Calculated properties

DFT (r2SCAN) predicts that the strontium copper silicide SrCu₂Si₂ (I4/mmm, no. 139) has an electron–phonon coupling constant λ of 0.30, a relative contribution of the three lowest phonon branches to λ of 32 %, a superconducting transition temperature of 0.00 K, an anisotropic superconducting transition temperature of 0.00 K, a phonon-enhanced Sommerfeld coefficient of 4.7 mJ/(K² mol of formula units) and an electronic density of states N(EF) for both spin directions of 0.31 per eV per atom.

PBEsol+SOC gives D023 HfAl3 (I4/mmm) an electron–phonon coupling constant λ of 0.22, a relative contribution of the three lowest phonon branches to λ of 22 %, a superconducting transition temperature of 0.00 K, an anisotropic superconducting transition temperature of 0.00 K, a phonon-enhanced Sommerfeld coefficient of 3.3 mJ/(K² mol of formula units) and an electronic density of states N(EF) for both spin directions of 0.29 per eV per atom.

DFT (r2SCAN) predicts that the strontium silver germanide SrAg₂Ge₂ (I4/mmm, no. 139) has an electron–phonon coupling constant λ of 0.34, a relative contribution of the three lowest phonon branches to λ of 29 %, a superconducting transition temperature of 0.00 K, an anisotropic superconducting transition temperature of 0.00 K, a phonon-enhanced Sommerfeld coefficient of 4.7 mJ/(K² mol of formula units) and an electronic density of states N(EF) for both spin directions of 0.30 per eV per atom.

DFT (r2SCAN) gives the lanthanum magnesium oxide La₃MgO (Pm3̄m, no. 221) an electron–phonon coupling constant λ of 0.44, a relative contribution of the three lowest phonon branches to λ of 27 %, a superconducting transition temperature of 0.43 K, an anisotropic superconducting transition temperature of 0.48 K, a Tc (McMillan) of 0.49 K and a Tc (Allen-Dynes) of 0.50 K.